Calculated properties

PBEsol run on Li2ZrWO6 (space group No. 146) (remark: doubtful) finished: mean electron effective mass = 1.41 electron masses
r2SCAN run on ScPb2NbO6 (space group No. 25) (remark: doubtful) finished: mean electron effective mass = 0.99 electron masses
PBE+D3 run on ZnSiN2 (space group No. 160) finished: mean electron effective mass = 0.23 electron masses
PBEsol run on LaScO3 (space group No. 156) finished: mean electron effective mass = 1.02 electron masses
LAK run on SnSi4C5 (space group No. 160), +3% equibiaxial strain in (0001) finished: mean electron effective mass = 0.38 electron masses
revPBE run on Pb3Ti2SnO9 (space group Cm) (remark: doubtful) finished: mean electron effective mass = 1.47 electron masses
PBE run on MgZn5O6 (space group No. 8), uniaxial [100] strain of +2.4%, laterally clamped finished: mean electron effective mass = 0.18 electron masses
LAK run on Sr2TiPbO6 (space group No. 225) finished: mean electron effective mass = 0.37 electron masses
PBEsol run on LaYSc2O6 (space group No. 155) finished: mean electron effective mass = 0.85 electron masses
r2SCAN run on InGaC3N6 (space group R3c) finished: mean electron effective mass = 0.89 electron masses
PBE run on Na2Bi2S3Te (space group No. 8), uniaxial [100] strain of -0.8% finished: mean electron effective mass = 0.22 electron masses
BLYP run on Bi2FeAlO6 (space group No. 146) (remark: doubtful) finished: mean electron effective mass = 5.54 electron masses
r2SCAN run on SnSi7C8 (space group P3m1) finished: mean electron effective mass = 0.38 electron masses
r2SCAN run on B2AsSb (space group No. 160) finished: mean electron effective mass = 0.30 electron masses
LDA run on Zn7S6Se (space group No. 44) finished: mean electron effective mass = 0.15 electron masses
PBEsol run on Ba2SnTiO6 (space group No. 225) finished: mean electron effective mass = 0.47 electron masses
WC run on GeZrO4 (space group P4/nbm) (remark: doubtful) finished: mean electron effective mass = 1.01 electron masses
PBE+SOC run on Hf2ZrTiO8 (space group No. 21), +3.6% equibiaxial strain in (001) (remark: doubtful) finished: mean electron effective mass = 1.06 electron masses
r2SCAN run on InAlSb2 (space group No. 115), uniaxial [001] strain of +2.4%, laterally clamped finished: mean electron effective mass = 0.05 electron masses